DFT results

Within r²SCAN, the (22-1) surface of AgCd8In15Br32 in Cm is found to have a surface energy of 0.12 J/m².
the VFe₃Al₂(10-12) surface in P-3m1 was studied in r²SCAN, where its surface energy equals 2.15 J/m².
Within r²SCAN+rVV10, the ordered LiGaTe₀.₅S₁.₅(20-1) surface in C2 is found to have a surface energy of 0.60 J/m².
the MgTi₁₁B₂₄(10-11) surface in R-3m was studied in r²SCAN, where its surface energy equals 3.22 J/m².
Within r²SCAN, the (100) surface of GaAl3 in Pm-3m is found to have a surface energy of 0.87 J/m².
the Ni₂Ga(11-21) surface in P6₃/mmc (spin polarization neglected) was studied in r²SCAN, where its surface energy equals 2.03 J/m².
Within r²SCAN, the NiSnP(100) surface in Pbca (spin polarization neglected) is found to have a surface energy of 1.04 J/m².
the Sc₈MgTi₉B₃₆(10-14) surface in R-3m was studied in r²SCAN, where its surface energy equals 3.21 J/m².
the Ni₂ZnSi₂(02-21) surface in P-3m1 (spin polarization neglected) was studied in r²SCAN, where its surface energy equals 1.51 J/m².
the Hf₃ZrN(001) surface in Cm was studied in r²SCAN+rVV10, where its surface energy equals 2.16 J/m².
Within r²SCAN, the ThRuSi₃(112) surface in I4mm is found to have a surface energy of 1.54 J/m².
The (105) surface of Th5GeS4 in Immm was studied in r²SCAN, where its surface energy equals 0.88 J/m².
The (100) surface plane of La₂S₃ (lanthanum sulfide) in Pnma was studied in r²SCAN, where its surface energy equals 0.65 J/m².
the ZnPdPt₂O₆(130) surface in Cmmm was studied in r²SCAN, where its surface energy equals 1.76 J/m².
The (0001) surface of (SF6)(SeF6)7 in R-3 was studied in r²SCAN+rVV10, where its surface energy equals 0.09 J/m².
Within r²SCAN, the Gd₄Al₄O₁₁(001) surface in Pm is found to have a surface energy of 1.55 J/m².